formula & system & functional & remark & ¹¹⁵In NMR quadrupolar coupling parameter C_Q [MHz] & electric field gradient asymmetry parameter \\
\hline
non-crystalline InGaZnO$_{4}$ & In atom (bonded to 6 O; 3.17 Å from the defect) at interstitial H (charge -1; as H on metal; nearest metals Zn at 1.8 Å, In at 2.0 Å, Ga at 2.8 Å, Ga at 3.1 Å and In at 3.2 Å) & DFT (r2SCAN) & such values missed their lab check, which had only other elements; a learned potential made the glass; usually not the lowest form at this charge & -260 & 0.83 \\